- monoclinic hafnium zirconium platinum sulfide HfZr2PtS8 (C2/m): HSE (remark: doubtful) average electron effective mass 0.43 m0
- rhombohedral yttrium cobalt hydride YCoH6 (R-3m): vdW-DF2 average electron effective mass 0.71 m0
- orthorhombic In3BP4 (Pmm2): r²SCAN average electron effective mass 0.30 m0
- hexagonal cesium yttrium thallium sulfide CsY2TlS4 (P-6m2): SCAN (remark: doubtful: the cell isn't fully relaxed) average electron effective mass 0.77 m0
- monoclinic lutetium aluminum niobium oxide LuAlNb2O8 (Cm): WC average electron effective mass 1.15 m0
- K4CdAsP (R3m): GGA-PBEsol average electron effective mass 0.24 m0
- orthorhombic Rb2PdTeSe (Imm2): TASK average electron effective mass 0.65 m0
- Be2CuGaS4 (I-42m): MVS average electron effective mass 0.46 m0
- MgZn3TeS2Se (Amm2): GGA-PBEsol average electron effective mass 0.13 m0
- orthorhombic CdZn3SeS3 (Amm2): r2SCAN+SOC average electron effective mass 0.17 m0
- monoclinic indium aluminum gallium oxide InAlGa2O6 (Cm): r2SCAN+rVV10 average electron effective mass 0.28 m0
- trigonal MgZn2SeTe2 (P3m1): r²SCAN average electron effective mass 0.16 m0
- monoclinic scandium manganese niobium oxide Sc2MnNbO7 (Cm): HSE (remark: doubtful) average electron effective mass 5.92 m0
- tetragonal K2MgGeSe4 (I-42m): r2SCAN+D3(BJ) average electron effective mass 0.58 m0
- Cu3NbSe3Te (R3m): r²SCAN average electron effective mass 1.03 m0
- tetragonal mercury scandium selenide HgSc2Se4 (P-42m): GGA-PBEsol average electron effective mass 0.19 m0
- monoclinic Mg5S2SeTe2 (Cm): r²SCAN average electron effective mass 0.23 m0
- Mg2PdO4 (Cmmm): r²SCAN (remark: doubtful) average electron effective mass 0.75 m0
- InGa4As4Sb (Imm2): r²SCAN average electron effective mass 0.03 m0
- triclinic Sr2WCO6 (P-1): GGA-PBEsol (remark: doubtful) average electron effective mass 0.36 m0
- monoclinic Na2AcYTe2S2 (P2/m): GGA-PBEsol (remark: doubtful) average electron effective mass 0.44 m0
- orthorhombic Na2GeBr2Cl2 (Cmmm): TM average electron effective mass 0.52 m0
- Sr2TeBr2 (R-3m): GLLB-SC average electron effective mass 0.64 m0
- monoclinic rubidium lanthanum yttrium oxide Rb2LaYO4 (P2/m): GGA-PBEsol average electron effective mass 0.63 m0